At the PBEsol level, ordered Hf0.5Ti0.5O2 (space group Pc, monoclinic) (ε = +3.6% along [010], all other strain components zero) shows a calculated band gap of 2.7 eV. In experiments on Hf0.5Ti0.5O2 (orthorhombic, Pbcn), the optical gap is 3.42 eV (film, annealed, indirect allowed transition, XPS Hf:Ti 0.38:0.62, optical absorption).
According to r2SCAN, AlCoNiTi (space group Pmmm, orthorhombic) (with the lattice vectors of CoPtNiAl) has a density of states within about 0.2 eV of the Fermi level of 0.810 states/eV per atom, a mean Fermi velocity of 3.215 10⁵ m/s and a largest spin moment on one atom of 0.001 μB.
At the PBE level, Ni4SeTe3 (space group P-3m1) (P-3m1 order with 50% unlike pairs) shows a volume of 18 Å³ per atom.
According to PBEsol, CRe2SiY (space group Cmcm, orthorhombic) (ε = +1.5% along [100], all other strain components zero) has a mean distance to the nearest neighbour of 2.198 Å, a shortest distance from C to its first shell of neighbours of 1.934 Å and a longest distance from C to its first shell of neighbours of 1.934 Å.